| Crystal | Symmetry | Method | Bulk modulus [GPa] |
|---|---|---|---|
| Rb4Tl2PbHg8CdS16 | F222 | r2SCAN+rVV10 | 24 |